Calculated properties

According to hybrid DFT (HSE06), the complex formed by O-site C and Zr-site Ca in m-zirconia (charge -1, spin 1/2, on the O site with 3 Zr at a mean 2.09 Å, about C1 symmetry, nucleus: Zr with 7 O at 2.05 to 2.27 Å, 3.13 Å from the atom with the most spin) (remark: the isotropic part lacks core polarization) has a ⁹¹Zr anisotropic hyperfine coupling constant b (A∥ = a + 2b) of -2.10 MHz.